Calculations on an Al atom (bonded to 3 O at 1.74 to 1.82 Å and 2 Al at 2.54 to 2.84 Å; 1.5 Å from the defect's centre; 4.3 Å into the amorphous Al2O3 from the interface) at an O vacancy (charge 0; 3.7 Å into the amorphous Al2O3 from the interface) in a stack of bilayer of a-Al2O3 on top of a-SiO2 with HSE06 ΔSCF (remark: atoms' shifts narrowly missed their lab check; one small model of the interface; the frozen core made Al's shifts 12% off in test molecules) yield an Al 2p core-level shift with respect to the mean binding energy in the interior of a-Al2O3 without the defect of -1.46 eV. Calculations on an Al atom (bonded to 4 O at 1.84 to 1.87 Å; 1.7 Å from the defect's centre; 2.7 Å into the amorphous Al2O3 from the interface) at an O vacancy (charge 0; 1.1 Å into the amorphous Al2O3 from the interface) in a stack of bilayer of a-ZrO2 on top of a-Al2O3 with HSE06 ΔSCF (remark: atoms' shifts narrowly missed their lab check; one small model of the interface; the frozen core made Al's shifts 12% off in test molecules) yield a XPS binding-energy shift of Al 2p from the same atom's defect-free value of -0.93 eV. Calculations on the Ge-S pair (Ge_Al–S_N) in AlN (charge -2, atom: Al with 3 N at 1.85 to 1.88 Å and 1 S at 2.22 Å, 2.2 Å from the defect) with PBEsol ΔSCF on r2SCAN geometries (remark: such values missed their lab check, which had only other elements) yield an Al 2p core-level shift (CLS) referenced to the ideal bulk crystal of -0.58 eV. Calculations on the Al-Li pair (Al_Ga–Li_i) in GaN (charge +1, atom: Al with 4 N at 1.89 to 1.92 Å, part of the defect) with PBEsol ΔSCF on r2SCAN geometries (remark: such values missed their lab check, which had only other elements) yield an Al 2p binding energy minus that of aluminum substituting for gallium in charge state 0 of 0.43 eV.